formula & space group & method & result \\
\hline
LaRh2Al5 & Immm & r²SCAN & elastic constant (C11) 159 GPa; elastic constant (C12) 72.9 GPa; elastic constant (C13) 53.9 GPa; elastic constant (C22) 180 GPa; elastic constant (C23) 83.9 GPa; elastic constant (C33) 134 GPa \\
BaSiO3 & P-1 & r²SCAN & elastic constant (C11) 113 GPa; elastic constant (C12) 43.3 GPa; elastic constant (C13) 35.7 GPa; elastic constant (C22) 118 GPa; elastic constant (C23) 44.9 GPa; elastic constant (C33) 128 GPa \\
BaPdScSe3 & Pnma & r2SCAN+rVV10 & elastic constant (C44) 28.7 GPa; elastic constant (C55) 20.6 GPa; elastic constant (C66) 40.5 GPa \\
TaPd2Cu & Pmmn & r²SCAN & elastic constant (C44) 63.0 GPa; elastic constant (C55) 59.1 GPa; elastic constant (C66) 48.8 GPa \\
V2CoPt3 & Cmmm & r²SCAN & elastic constant (C11) 313 GPa; elastic constant (C12) 189 GPa; elastic constant (C13) 147 GPa; elastic constant (C22) 293 GPa; elastic constant (C23) 149 GPa; elastic constant (C33) 361 GPa \\
C13H14Cl2N2Pb & P2_1/m & r2SCAN+rVV10 & elastic constant (C44) 3.9 GPa; elastic constant (C55) 1.7 GPa; elastic constant (C66) 1.4 GPa; elastic constant (C15) -0.6 GPa; elastic constant (C25) -3.8 GPa; elastic constant (C35) 3.1 GPa \\
CoSn(BO3)2 & R-3 & r2SCAN+U & elastic constant (C15) 10.9 GPa \\
AgGaSn3 & C2/m & r²SCAN & elastic constant (C11) 66.9 GPa; elastic constant (C12) 44.3 GPa; elastic constant (C13) 48.7 GPa; elastic constant (C22) 69.7 GPa; elastic constant (C23) 34.7 GPa; elastic constant (C33) 58.7 GPa \\